Simulation summary

crystal & symmetry & case & theory & result \\
\hline
Ba2ScO3 & Immm & +0.75% uniaxial strain along [001] & r2SCAN & longest center-to-vertex distance in the Ba coordination polyhedron 2.836 Å; average lateral strain -0.227 % \\
RbBa2TaO5 & Immm & -0.8% biaxial strain in the (010) plane & r2SCAN & longest center-to-vertex distance in the Ba coordination polyhedron 2.742 Å; out-of-plane strain ε$_⊥$ for the (010) orientation 0.632 % \\